DFT results

Task: estimate the HISS result for a (010) film of Nb3WMo2 (about 8 Å thick ({100} on the underlying tetragonal axes), with Cu for the outermost Mo).
Answer: work function 3.7 eV